First-principles data

Formula  Case  Functional  Remark  Result
OH⁻-induced splitting of the Si–N bond of the water-solvated silicon nitride cluster Si(OH)3-NHSiH3  3 further explicit waters, etchant at 1 mol/L, associative path  ωB97M-V/SMD//B3LYP-D4  this method missed its lab check  electronic energy of the reactant complex relative to the separated reactants -85.7 kJ/mol; electronic energy of the first transition state relative to the separated reactants (Si-O forms) -36.6 kJ/mol; electronic energy of the first intermediate relative to the separated reactants (adduct) -71.1 kJ/mol; electronic energy of the second transition state relative to the separated reactants (H transfer) -33.1 kJ/mol; electronic energy of the second intermediate relative to the separated reactants (adduct) -51.3 kJ/mol; electronic energy of the third transition state relative to the separated reactants (Si-N breaks) -46.8 kJ/mol
aqueous cleavage of the Al-N bond of [Al(OH)3-NH2]⁻ (a cluster model of AlN in an alkali) by acid hydrolysis with H3O⁺  3 further explicit waters, etchant at 1 mol/L, hydrolysis  ωB97M-V/SMD//B3LYP-D4  this method missed its lab check; includes the metal's uptake of water; the metal may hold too few waters  electronic energy of the reactant complex relative to the separated reactants -191.1 kJ/mol; electronic energy of the transition state relative to the separated reactants (Al-N breaks) -145.7 kJ/mol; electronic energy of the product complex relative to the separated reactants -196.3 kJ/mol